First-principles data

| Formula | Space group | Functional | Near-Fermi-level density of states (DOS, window half-width ≈ 0.4 eV) [states/eV per atom] |
|---|---|---|---|
| Zr3NbSb2As2 | P-6m2, no. 187 | r²SCAN | 0.419 |